Computed values

r2SCAN gives K2PdBrF3 (Amm2) an atomic volume of 20.1 Å³ per atom.

r2SCAN gives CdPdO₃ (No. 148) an atomic volume of 12.2 Å³ per atom.